Calculated properties

When Cu(111) with 1/4 ML of substitutional Bi in the topmost layer is calculated with PBEsol (remark: the added element's arrangement is assumed), the vacuum work function is 3.99 eV.